First-principles data

At the r2SCAN shifted to the HSE06 gap level, F6HgK2Na in P21/c shows a calculated onset above band gap of 0.02 eV, an onset of direct absorption at 10 per μm of 1.49 eV, a direct absorption at 589 nm of 0.00 per μm and an efficiency of an ideal solar cell 0.5 μm thick by direct absorption of 17.9 %.